DFT results

1. tungsten titanium oxide (WTiO₄) (space group Pmma), (100) facet, 7.9 Å film: optB86b-vdW+U electron work function 4.67 eV
2. europium lead telluride (EuPb₃Te₄) (space group Pm3̄m), Sb substituting for Te (next to 6 Pb), 12.5% Sb: GGA-PBE (remark: doubtful) total spin magnetic moment of the cell 13.09 Bohr magnetons
3. GaIn₂AsSb₂ (space group Pmn2₁), P substituting for As, 1 in 4: B3LYP (remark: doubtful) calculated widest DOS gap near the Fermi level EF 0.202 eV, calculated E_gap (HOMO-LUMO) 0.202 eV
4. Cr3Ge (space group Pm-3n), V substituting for Cr, 8.33% V: GGA-PBEsol density of electronic states g(E) within roughly 0.4 eV on either side of the Fermi level 0.713 states/eV per atom
5. magnesium tin oxide (MgSn₃O₄) (space group Pmm2), atomically thin sheet, 1 layer: PBE+D3(BJ) mean nearest-neighbor separation 2.104 Å, height difference Δz between the highest and lowest atoms 2.388 Å, lattice parameter a 3.913 Å, lattice parameter b 7.561 Å
6. GaInPAs (space group C222), under -2.4% of biaxial strain in the (110) plane (on the ordered crystal's own axes): GGA-PBEsol calculated widest DOS gap near the Fermi level EF 0.214 eV, calculated E_gap (HOMO-LUMO) 0.214 eV
7. cadmium antimonide (CdSb₄) (space group P2₁/c): PET-MAD-S 1.6 (machine-learned potential) (remark: without LO-TO splitting) top zone-centre optical mode 171 1/cm
8. Zn₂BeS₂Te (space group Imm2): HSE06@PBE calculated minimum direct band gap 2.333 eV
9. AuS (space group P63mc), (10-10) surface, 6.6 Å film: LDA electron work function 6.04 eV
10. HfZr4C2N3 (space group Cm), neutral Zr vacancy (site 1 of 4), 30-atom cell, from the pure elements: AM05 (remark: doubtful: it includes the strain energy of another functional's geometry) defect formation energy 6.03 eV
11. SnHfSSe₃ (space group P3m1), neutral Hf monovacancy, 24-atom cell, from the pure elements: r2SCAN+D3(BJ) defect formation energy 8.05 eV
12. (001) intermetallic CoFe surface (space group P2/c), 8.0 Å film: GGA-PBEsol mean nearest-neighbor separation 2.335 Å, distance between the top and bottom atomic planes of the slab 6.664 Å, shortest interatomic distance d_min 2.265 Å
13. Ba2CuO3 (space group Immm), neutral O vacancy (next to 2 Cu), 30-atom cell, from the pure elements: vdW-DF-cx (remark: doubtful: it includes the strain energy of another functional's geometry) defect formation energy 2.51 eV
14. (100) ordered Cd₀.₅Zn₀.₅F₂ surface (space group Cmmm), 13.9 Å film: GGA-PBEsol ionization energy 8.38 eV
15. Na6ZnSn2 (space group C2/m), Sb substituting for Sn, 12.5% Sb: GGA-PBE density of electronic states g(E) within roughly 0.4 eV on either side of the Fermi level 0.188 states/eV per atom
16. BC8 carbon, Ga substitutional, 1 in 32: MACE-MPA-0+D3(BJ) (machine-learned potential) substitution energy E_sub 4.42 eV